DFT results

crystal & system & functional & remark & passivation reaction energy (negative if exothermic) exchanging atoms with black P and Si (Fermi level at mid-gap of Al0.25Ga0.75N) [eV] \\
\hline
P atom on the Si site of a Si dangling bond backed by three N, near the interface of Si₃N₄ on the polar faces of Al₀.₂₅Ga₀.₇₅N & interface 2 between Al₀.₂₅Ga₀.₇₅N (N face, (0001̄)) and amorphous Si₃N₄, 1.0 Å into the Si₃N₄ & DFT (r2SCAN) & one site in one model; not checked against measurements & 1.94 \\